Computed values

r²SCAN + SOC gives C₈H₁₆F₄O₂Te (#2) a spin splitting of the valence band of 0.00 meV, a coefficient α of the SOC-induced valence-band spin splitting of 0.00 eV Å, a spin splitting of the conduction band of 0.00 meV and a spin-splitting coefficient αCB of 0.00 eV Å.

r2SCAN gives YZn₃As₃ (#40) an E_form of -0.68 eV per atom.